DFT results

rhombohedral BiSbTe₃ (R3m) by PBE+D3(BJ) -> mass per unit volume 7.286 g/cm³, mean nearest-neighbor separation 3.063 angstrom
AlSn (P-6m2), -4.5% uniaxial strain along [0001] by WC -> density of states N(E) averaged over approximately E_F ± 0.2 eV 0.394 states/eV per atom